Simulation summary

| Crystal | Space group | Functional | Computed band gap with spin-orbit coupling [eV] | expt. |
|---|---|---|---|---|
| ScSnTe | P4/nmm | hybrid DFT (HSE06) | 0.00 | - |
| VNiRuPt | Pmmm, #47 | DFT (r2SCAN) | 0.00 | - |
| V<sub>12</sub>MoAu<sub>3</sub> | Pmmm, #47 | DFT (r2SCAN) | 0.00 | - |
| Pd6InBi | P4/mmm | hybrid DFT (HSE06) | 0.00 | - |
| CuAgAu<sub>14</sub> | Amm2, #38 | DFT (r2SCAN) | 0.00 | - |
| MgZrAuZn | F-43m, #216 | DFT (r2SCAN) | 0.00 | - |
| SrLaCu<sub>2</sub>Sb<sub>2</sub> | P-3m1, #164 | r2SCAN+rVV10 | 0.00 | - |
| TaIrPd<sub>2</sub> | Amm2, #38 | DFT (r2SCAN) | 0.00 | - |
| Sc<sub>3</sub>Hf | Pmm2, #25 | DFT (r2SCAN) | 0.00 | - |
| AgAu<sub>5</sub> | Cm, #8 | DFT (r2SCAN) | 0.00 | - |
| Ba2SnTeSe5 | Cmc21 | hybrid DFT (HSE06) | 0.00 | - |
| SnSe | P6<sub>3</sub>/mmc, #194 | hybrid DFT (HSE06) | 0.00 | SnSe (Pnma): band gap 0.9 eV (indirect) |
| AgAuTe<sub>2</sub>Se<sub>2</sub> | P2/c, #13 | r2SCAN+rVV10 | 0.00 | - |
| TaPd6Cu | P4/mmm | DFT (r2SCAN) | 0.00 | - |
| YHfIn | P4/nmm, #129 | DFT (r2SCAN) | 0.00 | - |
| CaCuSb | P-6m2, #187 | hybrid DFT (HSE06) | 0.00 | - |
| Y<sub>10</sub>Os<sub>2</sub>Br<sub>15</sub> | P-1, #2 | r2SCAN+rVV10 | 0.08 | - |
| Eu3Os2O10 | C2/m | DFT (r2SCAN) | 0.00 | - |
| Sn<sub>4</sub>SbTe<sub>2</sub>S | P2/m, #10 | r2SCAN+rVV10 | 0.00 | - |
| AuCdSb | F-43m, #216 | hybrid DFT (HSE06) | 0.00 | - |
| La<sub>3</sub>PdPt<sub>2</sub>Sn<sub>3</sub> | P-62m, #189 | DFT (r2SCAN) | 0.00 | - |
| Sr<sub>2</sub>Au<sub>4</sub>InSi<sub>3</sub> | P-4m2, #115 | DFT (r2SCAN) | 0.00 | - |
| Sc<sub>2</sub>NiPt<sub>3</sub>Si<sub>4</sub> | P-4m2, #115 | DFT (r2SCAN) | 0.00 | - |
| RbPu<sub>2</sub>F<sub>8</sub> | C2/m, #12 | r2SCAN+U | 0.00 | - |